{"compound": "ErPtSn", "space_group": "P-62m", "method": "DFT (r2SCAN)", "plasma energy [eV]": 3.1, "root mean square Fermi speed [×10⁶ m/s]": 0.51, "states of both spins at Fermi level [per eV per atom]": 0.29, "electron phonon coupling lambda": 0.22, "transport electron phonon coupling": 0.25, "phonon energy below which half of the transport coupling lies [meV]": 9.8}
{"compound": "Ba3InCl3F6", "space_group": "P6_3/m", "method": "DFT (r2SCAN)", "strongest Raman line [cm-1]": 460, "strongest Raman line percent of area": 29, "strongest Raman line efficiency [×10⁻⁹ per cm per sr]": 36, "total Raman efficiency [×10⁻⁹ per cm per sr]": 120, "mean electronic permittivity": 2.71}